DFT results

crystal & case & functional & remark & BE(Hf 4f7/2) relative to E$_{vac}$ of the surface prior to adsorption (single-line experimental calibration) [eV] \\
\hline
amorphous HfO$_2$ with 6.7 OH groups/nm² & surface Hf atom (bonded to 6 O, and to Cl of the adsorbate; 3.1 Å below the adsorbate-free surface's top heavy atom) beside the adsorbed product of the step O-H* + ZrCl4 → O-ZrCl3* + HCl, θ = 0.84 nm⁻² & r²SCAN ΔSCF on r²SCAN+rVV10 geometries & its lab check passed, but had no case like this; one small patch, and a learned potential made the glass; its calibration, in a metal, may not carry over; the product may have lower forms; less sure for a transition metal in a compound & 21.06 \\